Within HSE06-D3(BJ) on r2SCAN+rVV10 geometries, a bilayer of GaSe-type GaInSe2 (Se-Ga-In-Se from the bottom) on ZrSe2 in AbC BccB stacking (sites lettered from the bottom, anions in capitals, strained to a common lattice) (remark: not checked against measurements; sensitive to the layer spacing, which this method didn't relax) is found to have an energy relative to AbC AbbA stacking of 29.28 meV per unit cell.